Relaxed structures from a DFT study of the reaction Si-H* + V(NMe2)4 → Si-V(NMe2)3* + HNMe2 (ligand exchange on a hydrogen-ended surface) on Si(100)-(2×1), with one H on each dimer atom

They can include metastable forms and reference structures, such as a clean host or a free molecule. Learned potentials proposed many of the starting structures, and made any amorphous part.

A molecule (C8H24N4V, net moment 1 μB), relaxed in r2SCAN+rVV10:
37
C8H24N4V
V -0.007 0 0.002
C -0.547 2.12 1.938
N 0.281 1.637 0.855
C 1.563 2.308 0.816
H -0.776 3.189 1.813
H -0.052 2.007 2.914
H -1.491 1.573 1.971
H 2.183 1.902 0.015
H 2.113 2.198 1.763
H 1.439 3.386 0.638
C 0.025 -2.027 2.106
N 0.704 -1.427 0.978
C 2.119 -1.729 0.977
H -1.031 -1.754 2.107
H 0.463 -1.708 3.064
H 0.095 -3.124 2.069
H 2.291 -2.812 0.889
H 2.614 -1.239 0.136
H 2.61 -1.398 1.904
C 0.851 1.228 -2.499
N 0.848 0.05 -1.659
C 1.177 -1.146 -2.404
H 0.152 1.131 -3.344
H 0.565 2.109 -1.922
H 1.849 1.407 -2.924
H 0.487 -1.308 -3.245
H 1.135 -2.023 -1.756
H 2.191 -1.082 -2.826
C -2.431 -1.563 -0.418
N -1.849 -0.261 -0.169
C -2.758 0.81 -0.516
H -1.714 -2.353 -0.19
H -2.744 -1.678 -1.466
H -3.324 -1.721 0.205
H -2.286 1.78 -0.359
H -3.668 0.769 0.101
H -3.078 0.751 -1.567

A slab (C8H48N4Si56V, net moment 1 μB), relaxed in r2SCAN+rVV10 with the first 32 atoms held:
117
Lattice="10.8715 0 0 0 10.8715 0 0 0 30" pbc="T T F"
H 0.806 0.806 6.005
H 6.239 0.804 6
H 1.912 1.912 6.005
H 7.35 1.914 6
H 3.524 3.524 6.005
H 8.957 3.522 6
H 4.63 4.63 6.005
H 10.068 4.632 6
H 0.804 6.239 6
H 6.242 6.242 6.005
H 7.348 7.348 6.005
H 1.914 7.35 6
H 3.522 8.957 6
H 8.959 8.959 6.005
H 4.632 10.068 6
H 10.066 10.066 6.005
Si 0 0 6.928
Si 5.436 0 6.928
Si 2.718 2.718 6.928
Si 8.154 2.718 6.928
Si 0 5.436 6.928
Si 5.436 5.436 6.928
Si 2.718 8.154 6.928
Si 8.154 8.154 6.928
Si 4.077 1.359 8.287
Si 9.513 1.359 8.287
Si 1.359 4.077 8.287
Si 6.795 4.077 8.287
Si 4.077 6.795 8.287
Si 9.513 6.795 8.287
Si 1.359 9.513 8.287
Si 6.795 9.513 8.287
Si 8.129 0.023 9.644
Si 5.459 2.694 9.643
Si 10.85 2.741 9.644
Si 8.177 5.411 9.641
Si 2.695 5.458 9.644
Si 0.022 8.132 9.644
Si 5.412 8.179 9.643
Si 2.741 10.849 9.643
Si 1.362 1.36 10.918
Si 4.077 4.074 10.918
Si 6.795 6.795 10.912
Si 9.51 9.514 10.919
Si 6.791 1.357 11.087
Si 9.512 4.076 11.082
Si 1.359 6.797 11.083
Si 4.077 9.516 11.085
Si 10.868 0.007 12.231
Si 2.725 2.713 12.239
Si 5.435 5.439 12.226
Si 8.152 8.149 12.232
Si 5.432 0 12.494
Si 8.152 2.717 12.482
Si 0 5.437 12.481
Si 2.718 8.158 12.483
Si 9.585 1.285 13.728
Si 4.001 1.434 13.749
Si 1.437 4.004 13.716
Si 6.718 4.157 13.715
Si 4.155 6.722 13.721
Si 9.437 6.87 13.725
Si 6.87 9.43 13.724
Si 1.279 9.594 13.718
Si 0.503 2.224 14.94
Si 4.931 3.242 14.943
Si 3.222 4.936 14.938
Si 7.65 5.936 14.942
Si 5.946 7.639 14.947
Si 10.366 8.663 14.938
Si 8.658 10.36 14.936
Si 2.192 0.51 14.95
H 0.141 2.625 16.332
H 5.325 2.905 16.342
H 2.843 5.314 16.333
H 8.028 5.539 16.332
H 5.559 8.005 16.341
H 10.755 8.287 16.33
H 8.261 10.707 16.333
H 2.528 0.12 16.351
H 8.474 2.09 17.039
H 6.155 0.339 17.069
H 4.787 10.098 17.277
H 10.296 0.341 17.438
H 4.562 0.96 17.542
H 8.442 8.787 17.628
C 5.272 0.131 17.677
C 8.264 1.996 18.118
H 7.417 7.405 18.061
H 7.211 2.236 18.276
C 8.218 8.069 18.42
C 9.964 0.341 18.49
N 8.558 0.66 18.592
H 8.873 2.756 18.63
H 9.111 7.446 18.574
H 10.162 10.221 18.902
H 10.593 1.071 19.021
N 5.63 10.853 19.069
H 3.947 9.655 19.54
N 7.842 8.756 19.636
V 7.373 10.564 19.676
H 3.748 0.514 19.854
C 4.472 10.558 19.887
H 6.665 7.156 20.368
C 7.478 7.826 20.684
H 4.765 10.404 20.927
H 8.333 7.191 20.96
H 5.971 1.708 21.27
N 7.466 0.25 21.454
H 7.15 8.363 21.575
H 9.093 9.88 21.907
C 6.758 1.406 21.961
H 7.432 2.262 22.109
C 8.552 10.729 22.327
H 9.269 0.678 22.483
H 6.294 1.187 22.934
H 8.176 10.436 23.318

A slab (C8H48N4Si56V, net moment 1 μB), relaxed in r2SCAN+rVV10 with the first 32 atoms held:
117
Lattice="10.8715 0 0 0 10.8715 0 0 0 30" pbc="T T F"
H 0.806 0.806 6.005
H 6.239 0.804 6
H 1.912 1.912 6.005
H 7.35 1.914 6
H 3.524 3.524 6.005
H 8.957 3.522 6
H 4.63 4.63 6.005
H 10.068 4.632 6
H 0.804 6.239 6
H 6.242 6.242 6.005
H 7.348 7.348 6.005
H 1.914 7.35 6
H 3.522 8.957 6
H 8.959 8.959 6.005
H 4.632 10.068 6
H 10.066 10.066 6.005
Si 0 0 6.928
Si 5.436 0 6.928
Si 2.718 2.718 6.928
Si 8.154 2.718 6.928
Si 0 5.436 6.928
Si 5.436 5.436 6.928
Si 2.718 8.154 6.928
Si 8.154 8.154 6.928
Si 4.077 1.359 8.287
Si 9.513 1.359 8.287
Si 1.359 4.077 8.287
Si 6.795 4.077 8.287
Si 4.077 6.795 8.287
Si 9.513 6.795 8.287
Si 1.359 9.513 8.287
Si 6.795 9.513 8.287
Si 8.129 0.023 9.645
Si 5.461 2.692 9.642
Si 10.849 2.741 9.643
Si 8.177 5.411 9.643
Si 2.694 5.458 9.643
Si 0.02 8.134 9.643
Si 5.414 8.178 9.643
Si 2.741 10.849 9.644
Si 1.359 1.36 10.919
Si 4.079 4.072 10.912
Si 6.797 6.796 10.914
Si 9.51 9.514 10.922
Si 6.792 1.357 11.089
Si 9.509 4.072 11.084
Si 1.356 6.798 11.079
Si 4.081 9.518 11.084
Si 10.863 0.01 12.235
Si 2.727 2.712 12.233
Si 5.435 5.435 12.222
Si 8.154 8.15 12.238
Si 5.436 0 12.498
Si 8.152 2.712 12.491
Si 10.868 5.437 12.475
Si 2.717 8.161 12.474
Si 9.579 1.277 13.746
Si 4 1.436 13.748
Si 1.436 4.004 13.702
Si 6.716 4.157 13.717
Si 4.149 6.72 13.706
Si 9.439 6.865 13.729
Si 6.875 9.432 13.733
Si 1.283 9.597 13.712
Si 2.19 0.515 14.948
Si 0.504 2.232 14.932
Si 4.92 3.251 14.94
Si 3.212 4.942 14.927
Si 7.644 5.937 14.944
Si 5.935 7.636 14.932
Si 10.383 8.655 14.934
Si 8.668 10.34 14.963
H 2.527 0.128 16.35
H 0.16 2.659 16.319
H 5.296 2.929 16.346
H 2.833 5.321 16.322
H 8.01 5.543 16.338
H 5.527 7.999 16.32
H 10.798 8.283 16.32
H 8.298 10.644 16.378
H 4.952 10.418 16.729
H 8.464 2.042 16.758
H 6.133 0.83 17.002
C 5.374 0.221 17.491
H 10.517 0.468 17.454
H 7.439 8.232 17.585
H 4.555 0.881 17.817
H 9.12 7.7 17.804
C 8.32 2.091 17.853
H 7.263 2.294 18.039
H 8.89 2.962 18.21
C 8.164 7.882 18.32
H 4.603 8.714 18.377
C 10.173 0.691 18.48
N 8.746 0.891 18.529
N 5.941 10.332 18.576
H 7.82 6.911 18.708
H 10.72 1.586 18.812
C 4.984 9.405 19.144
H 10.47 10.725 19.113
N 8.301 8.85 19.381
V 7.591 10.57 19.415
H 4.117 9.928 19.572
H 10.251 8.262 19.941
H 5.447 8.809 19.934
C 9.259 8.436 20.384
H 7.479 2.338 20.658
H 8.952 7.497 20.869
N 7.385 0.311 21.178
H 9.366 9.199 21.156
C 7.159 1.705 21.487
H 6.099 1.92 21.694
H 7.134 9.265 21.99
C 6.995 10.312 22.263
H 7.731 2.008 22.377
H 5.939 10.449 22.541
H 7.595 10.507 23.165

A slab (C8H48N4Si56V, net moment 1 μB), relaxed in r2SCAN+rVV10 with the first 32 atoms held:
117
Lattice="10.8715 0 0 0 10.8715 0 0 0 30" pbc="T T F"
H 0.806 0.806 6.005
H 6.239 0.804 6
H 1.912 1.912 6.005
H 7.35 1.914 6
H 3.524 3.524 6.005
H 8.957 3.522 6
H 4.63 4.63 6.005
H 10.068 4.632 6
H 0.804 6.239 6
H 6.242 6.242 6.005
H 7.348 7.348 6.005
H 1.914 7.35 6
H 3.522 8.957 6
H 8.959 8.959 6.005
H 4.632 10.068 6
H 10.066 10.066 6.005
Si 0 0 6.928
Si 5.436 0 6.928
Si 2.718 2.718 6.928
Si 8.154 2.718 6.928
Si 0 5.436 6.928
Si 5.436 5.436 6.928
Si 2.718 8.154 6.928
Si 8.154 8.154 6.928
Si 4.077 1.359 8.287
Si 9.513 1.359 8.287
Si 1.359 4.077 8.287
Si 6.795 4.077 8.287
Si 4.077 6.795 8.287
Si 9.513 6.795 8.287
Si 1.359 9.513 8.287
Si 6.795 9.513 8.287
Si 8.128 0.026 9.642
Si 5.461 2.693 9.643
Si 10.848 2.741 9.644
Si 8.177 5.412 9.644
Si 2.697 5.457 9.642
Si 0.021 8.132 9.643
Si 5.413 8.177 9.643
Si 2.742 10.848 9.644
Si 1.359 1.359 10.918
Si 4.08 4.074 10.916
Si 6.795 6.795 10.918
Si 9.509 9.517 10.914
Si 6.794 1.36 11.088
Si 9.511 4.073 11.085
Si 1.36 6.794 11.078
Si 4.08 9.515 11.085
Si 10.865 0.004 12.231
Si 2.723 2.715 12.232
Si 5.438 5.431 12.232
Si 8.15 8.16 12.231
Si 5.438 0.002 12.492
Si 8.152 2.716 12.493
Si 0.002 5.435 12.477
Si 2.719 8.152 12.477
Si 9.586 1.281 13.736
Si 4.001 1.435 13.734
Si 1.439 4.002 13.717
Si 6.719 4.153 13.735
Si 4.151 6.715 13.717
Si 9.44 6.874 13.71
Si 6.873 9.439 13.735
Si 1.281 9.586 13.71
Si 2.199 0.502 14.931
Si 0.517 2.212 14.933
Si 3.222 4.932 14.943
Si 7.652 5.956 14.931
Si 5.942 7.638 14.932
Si 10.373 8.652 14.936
Si 4.924 3.23 14.953
Si 8.673 10.352 14.952
H 2.523 0.114 16.334
H 0.19 2.587 16.339
H 5.298 2.854 16.349
H 2.841 5.314 16.336
H 8.039 5.634 16.333
H 5.566 7.965 16.337
H 10.757 8.268 16.328
H 8.311 10.714 16.355
H 5.023 0.418 16.451
H 7.722 3.149 16.451
H 8.792 1.903 17.117
H 6.26 10.218 17.131
C 8.33 2.867 17.327
C 5.297 10.688 17.333
H 9.129 3.619 17.414
H 4.54 9.895 17.424
H 3.735 1.876 18.044
H 6.272 4.424 18.045
H 8.379 8.853 18.123
H 10.186 10.662 18.11
N 5.361 0.608 18.536
N 7.547 2.804 18.537
C 4.088 1.22 18.855
C 6.934 4.077 18.854
C 9.693 0.178 19.017
H 3.312 0.455 19.009
H 7.698 4.855 19
C 8.002 9.351 19.031
N 8.273 10.772 18.993
H 9.875 1.253 19.067
H 6.929 9.164 19.099
V 6.962 1.201 19.295
H 4.168 1.816 19.766
H 6.343 4 19.768
H 8.489 8.867 19.89
H 10.185 10.577 19.879
N 6.643 1.508 21.11
H 8.12 2.983 21.299
H 5.201 10.868 21.273
C 5.826 0.622 21.912
C 7.503 2.338 21.927
H 6.436 10.834 22.546
H 5.166 1.194 22.581
H 8.171 1.736 22.562
H 6.909 2.978 22.596

A slab (C8H48N4Si56V, net moment 1 μB), relaxed in r2SCAN+rVV10 with the first 32 atoms held:
117
Lattice="10.8715 0 0 0 10.8715 0 0 0 30" pbc="T T F"
H 0.806 0.806 6.006
H 6.239 0.804 6
H 1.912 1.912 6.006
H 7.35 1.914 6
H 3.524 3.524 6.006
H 8.957 3.522 6
H 4.63 4.63 6.006
H 10.068 4.632 6
H 0.804 6.239 6
H 6.242 6.242 6.006
H 7.348 7.348 6.006
H 1.914 7.35 6
H 3.522 8.957 6
H 8.959 8.959 6.006
H 4.632 10.068 6
H 10.066 10.066 6.006
Si 0 0 6.928
Si 5.436 0 6.928
Si 2.718 2.718 6.928
Si 8.154 2.718 6.928
Si 0 5.436 6.928
Si 5.436 5.436 6.928
Si 2.718 8.154 6.928
Si 8.154 8.154 6.928
Si 4.077 1.359 8.287
Si 9.513 1.359 8.287
Si 1.359 4.077 8.287
Si 6.795 4.077 8.287
Si 4.077 6.795 8.287
Si 9.513 6.795 8.287
Si 1.359 9.513 8.287
Si 6.795 9.513 8.287
Si 8.128 0.027 9.642
Si 5.461 2.693 9.643
Si 10.849 2.741 9.644
Si 8.177 5.412 9.645
Si 2.697 5.457 9.643
Si 0.022 8.133 9.643
Si 5.413 8.177 9.644
Si 2.742 10.849 9.645
Si 1.359 1.359 10.918
Si 4.08 4.074 10.916
Si 6.795 6.795 10.918
Si 9.509 9.517 10.914
Si 6.794 1.36 11.088
Si 9.511 4.073 11.086
Si 1.36 6.794 11.078
Si 4.081 9.515 11.085
Si 10.865 0.004 12.231
Si 2.723 2.715 12.233
Si 5.438 5.432 12.232
Si 8.15 8.161 12.23
Si 5.438 0.002 12.492
Si 8.152 2.716 12.493
Si 0.003 5.435 12.477
Si 2.719 8.152 12.477
Si 9.586 1.281 13.736
Si 4.001 1.435 13.734
Si 1.439 4.003 13.718
Si 6.719 4.154 13.734
Si 4.151 6.715 13.718
Si 9.44 6.874 13.708
Si 6.873 9.44 13.735
Si 1.28 9.585 13.708
Si 2.198 0.501 14.93
Si 0.517 2.212 14.933
Si 3.223 4.931 14.944
Si 7.653 5.957 14.93
Si 5.942 7.639 14.933
Si 10.373 8.652 14.934
Si 4.926 3.229 14.953
Si 8.673 10.352 14.952
H 2.518 0.111 16.332
H 0.19 2.586 16.339
H 5.303 2.852 16.348
H 2.842 5.313 16.337
H 8.042 5.637 16.332
H 5.567 7.967 16.338
H 10.758 8.266 16.326
H 5.018 0.405 16.439
H 7.74 3.135 16.434
H 8.313 10.711 16.356
H 8.797 1.898 17.135
H 6.256 10.225 17.148
C 8.335 2.867 17.323
C 5.289 10.692 17.335
H 9.134 3.619 17.408
H 4.536 9.896 17.434
H 3.713 1.885 17.982
H 6.276 4.448 18
H 8.363 8.856 18.195
H 10.171 10.643 18.186
N 5.338 0.637 18.523
N 7.537 2.825 18.523
C 4.061 1.253 18.814
C 6.929 4.105 18.818
H 3.286 0.49 18.983
H 7.697 4.88 18.961
N 8.241 10.792 19.024
C 9.662 0.189 19.07
H 9.853 1.264 19.092
H 6.889 9.189 19.126
C 7.964 9.373 19.083
V 6.933 1.233 19.292
H 4.131 1.875 19.708
H 6.33 4.044 19.729
H 8.427 8.904 19.964
H 10.133 10.611 19.956
N 6.591 1.576 21.095
H 5.118 0.097 21.273
H 8.101 3.018 21.271
C 5.733 0.738 21.906
C 7.447 2.417 21.905
H 5.063 1.349 22.528
H 6.85 3.101 22.527
H 6.311 0.096 22.587
H 8.077 1.826 22.586

A slab (C6H41N3Si56V, net moment 1 μB), relaxed in r2SCAN+rVV10 with the first 32 atoms held:
107
Lattice="10.8715 0 0 0 10.8715 0 0 0 30" pbc="T T F"
H 0.806 0.806 6.005
H 6.239 0.804 6
H 1.912 1.912 6.005
H 7.35 1.914 6
H 3.524 3.524 6.005
H 8.957 3.522 6
H 4.63 4.63 6.005
H 10.068 4.632 6
H 0.804 6.239 6
H 6.242 6.242 6.005
H 7.348 7.348 6.005
H 1.914 7.35 6
H 3.522 8.957 6
H 8.959 8.959 6.005
H 4.632 10.068 6
H 10.066 10.066 6.005
Si 0 0 6.928
Si 5.436 0 6.928
Si 2.718 2.718 6.928
Si 8.154 2.718 6.928
Si 0 5.436 6.928
Si 5.436 5.436 6.928
Si 2.718 8.154 6.928
Si 8.154 8.154 6.928
Si 4.077 1.359 8.287
Si 9.513 1.359 8.287
Si 1.359 4.077 8.287
Si 6.795 4.077 8.287
Si 4.077 6.795 8.287
Si 9.513 6.795 8.287
Si 1.359 9.513 8.287
Si 6.795 9.513 8.287
Si 8.128 0.025 9.644
Si 5.461 2.693 9.645
Si 10.847 2.741 9.641
Si 8.176 5.41 9.645
Si 2.696 5.458 9.642
Si 0.02 8.133 9.643
Si 5.413 8.178 9.641
Si 2.744 10.849 9.645
Si 1.357 1.36 10.915
Si 4.078 4.076 10.917
Si 6.794 6.797 10.915
Si 9.509 9.516 10.918
Si 6.795 1.359 11.091
Si 9.506 4.065 11.085
Si 1.358 6.795 11.077
Si 4.088 9.519 11.085
Si 10.863 0.009 12.231
Si 2.716 2.717 12.231
Si 5.436 5.438 12.231
Si 8.144 8.162 12.231
Si 8.157 2.703 12.504
Si 10.866 5.432 12.468
Si 2.722 8.159 12.468
Si 5.451 10.868 12.503
Si 3.999 1.437 13.728
Si 1.422 4.001 13.713
Si 6.716 4.155 13.73
Si 4.153 6.731 13.713
Si 9.436 6.871 13.699
Si 1.283 9.589 13.699
Si 9.573 1.246 13.756
Si 6.907 9.453 13.754
Si 2.198 0.506 14.927
Si 0.502 2.207 14.933
Si 4.896 3.257 14.929
Si 3.2 4.954 14.922
Si 7.646 5.958 14.928
Si 5.945 7.654 14.933
Si 10.366 8.658 14.903
Si 8.665 10.359 15.07
H 7.727 2.35 16.226
H 10.827 8.198 16.247
H 2.545 0.131 16.332
H 5.821 0.448 16.279
H 0.18 2.572 16.348
H 5.233 2.916 16.343
H 2.83 5.324 16.323
H 8.022 5.617 16.333
H 5.58 7.977 16.346
H 8.954 3.436 16.873
H 4.725 10.088 16.896
C 5.422 0.008 17.201
C 8.147 2.747 17.157
V 8.22 10.804 17.539
H 4.846 0.783 17.727
H 7.365 3.332 17.661
N 8.651 1.677 17.988
N 6.49 10.343 18.015
H 0.603 9.376 18.105
H 9.785 7.629 18.164
H 0.123 0.194 18.334
H 8.085 8.064 18.397
N 9.411 9.69 18.372
C 10.79 10.041 18.647
C 9.106 8.31 18.692
H 9.993 2.834 19.118
H 5.334 8.985 19.124
C 9.14 2.155 19.261
C 6.016 9.833 19.281
H 0.139 9.946 19.719
H 8.366 2.712 19.808
H 9.216 8.124 19.77
H 5.465 10.599 19.844
H 9.468 1.323 19.885
H 6.85 9.49 19.895

A slab (C6H41N3Si56V, net moment 1 μB), relaxed in r2SCAN+rVV10 with the first 32 atoms held:
107
Lattice="10.8715 0 0 0 10.8715 0 0 0 30" pbc="T T F"
H 0.806 0.806 6.005
H 6.239 0.804 6
H 1.912 1.912 6.005
H 7.35 1.914 6
H 3.524 3.524 6.005
H 8.957 3.522 6
H 4.63 4.63 6.005
H 10.068 4.632 6
H 0.804 6.239 6
H 6.242 6.242 6.005
H 7.348 7.348 6.005
H 1.914 7.35 6
H 3.522 8.957 6
H 8.959 8.959 6.005
H 4.632 10.068 6
H 10.066 10.066 6.005
Si 0 0 6.928
Si 5.436 0 6.928
Si 2.718 2.718 6.928
Si 8.154 2.718 6.928
Si 0 5.436 6.928
Si 5.436 5.436 6.928
Si 2.718 8.154 6.928
Si 8.154 8.154 6.928
Si 4.077 1.359 8.287
Si 9.513 1.359 8.287
Si 1.359 4.077 8.287
Si 6.795 4.077 8.287
Si 4.077 6.795 8.287
Si 9.513 6.795 8.287
Si 1.359 9.513 8.287
Si 6.795 9.513 8.287
Si 8.128 0.025 9.644
Si 5.461 2.693 9.645
Si 10.848 2.741 9.641
Si 8.176 5.41 9.644
Si 2.696 5.458 9.642
Si 0.02 8.133 9.643
Si 5.413 8.178 9.641
Si 2.744 10.849 9.644
Si 1.357 1.36 10.915
Si 4.078 4.075 10.918
Si 6.795 6.797 10.914
Si 9.509 9.515 10.918
Si 6.794 1.359 11.091
Si 9.506 4.065 11.085
Si 1.359 6.795 11.077
Si 4.089 9.52 11.085
Si 10.863 0.01 12.23
Si 2.716 2.717 12.232
Si 5.437 5.438 12.229
Si 8.145 8.161 12.232
Si 8.157 2.703 12.503
Si 10.865 5.432 12.468
Si 2.723 8.161 12.467
Si 5.45 10.868 12.505
Si 3.999 1.437 13.732
Si 1.422 4.001 13.713
Si 6.717 4.156 13.728
Si 4.154 6.733 13.711
Si 9.437 6.87 13.701
Si 1.284 9.591 13.697
Si 9.573 1.246 13.755
Si 6.91 9.453 13.755
Si 2.194 0.508 14.929
Si 0.499 2.21 14.934
Si 4.895 3.262 14.929
Si 3.199 4.957 14.92
Si 7.648 5.956 14.929
Si 5.947 7.653 14.933
Si 10.368 8.661 14.902
Si 8.668 10.36 15.07
H 10.833 8.206 16.248
H 2.536 0.131 16.334
H 5.944 0.585 16.305
H 7.799 2.388 16.253
H 0.172 2.575 16.347
H 5.234 2.931 16.343
H 2.829 5.328 16.321
H 8.022 5.607 16.334
H 5.577 7.977 16.345
H 4.801 10.173 16.677
H 8.963 3.451 17.038
C 5.467 0.046 17.134
C 8.147 2.741 17.229
V 8.196 10.769 17.541
H 4.848 0.763 17.69
H 7.325 3.295 17.706
N 8.604 1.636 18.042
N 6.464 10.288 17.97
H 0.609 9.41 18.131
H 9.821 7.625 18.151
H 8.108 8.029 18.328
H 0.091 0.209 18.415
N 9.407 9.678 18.373
C 9.113 8.288 18.663
C 10.774 10.042 18.685
H 5.228 8.864 18.894
C 5.908 9.686 19.158
H 9.874 2.747 19.296
C 9.016 2.063 19.36
H 9.187 8.088 19.742
H 5.331 10.414 19.745
H 6.7 9.285 19.791
H 0.107 9.91 19.757
H 8.209 2.599 19.881
H 9.305 1.206 19.969

A slab (C6H41N3Si56V, net moment 1 μB), relaxed in r2SCAN+rVV10 with the first 32 atoms held:
107
Lattice="10.8715 0 0 0 10.8715 0 0 0 30" pbc="T T F"
H 0.806 0.806 6.005
H 6.239 0.804 6
H 1.912 1.912 6.005
H 7.35 1.914 6
H 3.524 3.524 6.005
H 8.957 3.522 6
H 4.63 4.63 6.005
H 10.068 4.632 6
H 0.804 6.239 6
H 6.242 6.242 6.005
H 7.348 7.348 6.005
H 1.914 7.35 6
H 3.522 8.957 6
H 8.959 8.959 6.005
H 4.632 10.068 6
H 10.066 10.066 6.005
Si 0 0 6.928
Si 5.436 0 6.928
Si 2.718 2.718 6.928
Si 8.154 2.718 6.928
Si 0 5.436 6.928
Si 5.436 5.436 6.928
Si 2.718 8.154 6.928
Si 8.154 8.154 6.928
Si 4.077 1.359 8.287
Si 9.513 1.359 8.287
Si 1.359 4.077 8.287
Si 6.795 4.077 8.287
Si 4.077 6.795 8.287
Si 9.513 6.795 8.287
Si 1.359 9.513 8.287
Si 6.795 9.513 8.287
Si 8.128 0.025 9.644
Si 5.461 2.693 9.645
Si 10.848 2.741 9.641
Si 8.176 5.41 9.644
Si 2.696 5.458 9.642
Si 0.02 8.133 9.643
Si 5.413 8.178 9.641
Si 2.744 10.849 9.644
Si 1.357 1.36 10.915
Si 4.078 4.075 10.918
Si 6.795 6.797 10.914
Si 9.509 9.515 10.918
Si 6.794 1.358 11.091
Si 9.506 4.065 11.085
Si 1.359 6.795 11.077
Si 4.089 9.52 11.085
Si 10.863 0.01 12.231
Si 2.716 2.717 12.232
Si 5.437 5.438 12.23
Si 8.144 8.161 12.232
Si 8.157 2.703 12.503
Si 10.865 5.431 12.468
Si 2.723 8.16 12.467
Si 5.451 10.868 12.504
Si 3.999 1.437 13.731
Si 1.422 4.001 13.713
Si 6.717 4.155 13.728
Si 4.154 6.732 13.712
Si 9.437 6.87 13.7
Si 1.284 9.59 13.697
Si 9.573 1.245 13.755
Si 6.909 9.452 13.756
Si 2.195 0.507 14.928
Si 0.499 2.209 14.934
Si 4.895 3.26 14.929
Si 3.199 4.956 14.92
Si 7.648 5.956 14.928
Si 5.946 7.652 14.933
Si 10.368 8.659 14.901
Si 8.667 10.359 15.071
H 7.767 2.365 16.25
H 10.832 8.202 16.246
H 2.537 0.131 16.334
H 5.903 0.546 16.296
H 0.174 2.574 16.347
H 5.234 2.926 16.343
H 2.829 5.326 16.321
H 8.023 5.609 16.333
H 5.578 7.975 16.346
H 4.775 10.143 16.742
H 8.957 3.439 16.981
C 5.452 0.032 17.154
C 8.145 2.736 17.209
V 8.207 10.775 17.541
H 4.846 0.763 17.707
H 7.338 3.301 17.698
N 8.622 1.644 18.029
N 6.474 10.302 17.981
H 9.798 7.607 18.145
H 0.601 9.373 18.124
H 8.089 8.028 18.334
H 0.102 0.18 18.396
N 9.403 9.664 18.37
C 9.1 8.277 18.663
C 10.775 10.016 18.675
H 5.271 8.885 18.959
H 9.917 2.774 19.239
C 5.946 9.721 19.192
C 9.061 2.09 19.332
H 9.18 8.077 19.74
H 0.11 9.891 19.747
H 6.753 9.344 19.821
H 5.37 10.456 19.773
H 9.365 1.242 19.946
H 8.265 2.632 19.862

A slab (C6H41N3Si56V, net moment 1 μB), relaxed in r2SCAN+rVV10 with the first 32 atoms held:
107
Lattice="10.8715 0 0 0 10.8715 0 0 0 30" pbc="T T F"
H 0.806 0.806 6.006
H 6.239 0.804 6
H 1.912 1.912 6.006
H 7.35 1.914 6
H 3.524 3.524 6.006
H 8.957 3.522 6
H 4.63 4.63 6.006
H 10.068 4.632 6
H 0.804 6.239 6
H 6.242 6.242 6.006
H 7.348 7.348 6.006
H 1.914 7.35 6
H 3.522 8.957 6
H 8.959 8.959 6.006
H 4.632 10.068 6
H 10.066 10.066 6.006
Si 0 0 6.928
Si 5.436 0 6.928
Si 2.718 2.718 6.928
Si 8.154 2.718 6.928
Si 0 5.436 6.928
Si 5.436 5.436 6.928
Si 2.718 8.154 6.928
Si 8.154 8.154 6.928
Si 4.077 1.359 8.287
Si 9.513 1.359 8.287
Si 1.359 4.077 8.287
Si 6.795 4.077 8.287
Si 4.077 6.795 8.287
Si 9.513 6.795 8.287
Si 1.359 9.513 8.287
Si 6.795 9.513 8.287
Si 8.128 0.026 9.644
Si 5.461 2.693 9.646
Si 10.848 2.741 9.641
Si 8.177 5.41 9.645
Si 2.696 5.458 9.642
Si 0.021 8.134 9.643
Si 5.413 8.178 9.641
Si 2.744 10.849 9.645
Si 1.358 1.36 10.914
Si 4.078 4.076 10.917
Si 6.795 6.797 10.914
Si 9.51 9.516 10.918
Si 6.795 1.359 11.092
Si 9.506 4.065 11.085
Si 1.359 6.795 11.077
Si 4.089 9.52 11.084
Si 10.863 0.01 12.23
Si 2.716 2.717 12.231
Si 5.437 5.438 12.229
Si 8.144 8.162 12.231
Si 8.157 2.703 12.504
Si 10.866 5.431 12.467
Si 2.723 8.16 12.466
Si 5.451 10.868 12.503
Si 3.999 1.437 13.729
Si 1.422 4 13.712
Si 6.717 4.156 13.729
Si 4.154 6.732 13.711
Si 9.436 6.87 13.698
Si 1.285 9.59 13.696
Si 9.574 1.245 13.755
Si 6.909 9.453 13.754
Si 2.197 0.506 14.926
Si 0.501 2.207 14.933
Si 4.894 3.26 14.928
Si 3.198 4.956 14.919
Si 7.648 5.957 14.927
Si 5.946 7.653 14.931
Si 10.368 8.658 14.899
Si 8.668 10.358 15.069
H 7.736 2.348 16.235
H 10.832 8.2 16.243
H 2.543 0.13 16.331
H 5.917 0.564 16.315
H 0.179 2.573 16.347
H 5.231 2.925 16.343
H 2.829 5.327 16.32
H 8.024 5.614 16.333
H 5.578 7.976 16.344
H 4.795 10.147 16.733
H 8.959 3.421 16.908
C 5.465 0.033 17.162
C 8.144 2.734 17.175
V 8.214 10.781 17.539
H 4.852 0.752 17.724
H 7.359 3.321 17.672
N 8.628 1.655 18.006
N 6.486 10.297 17.987
H 0.632 9.418 18.091
H 9.851 7.639 18.164
H 0.123 0.223 18.35
H 8.139 8.043 18.36
N 9.435 9.694 18.364
C 10.808 10.062 18.644
C 9.149 8.308 18.678
H 5.292 8.859 18.943
H 9.967 2.787 19.166
C 5.956 9.699 19.189
C 9.1 2.123 19.29
H 0.161 9.951 19.715
H 8.325 2.694 19.821
H 9.238 8.124 19.757
H 6.763 9.324 19.819
H 5.369 10.422 19.773
H 9.398 1.284 19.919
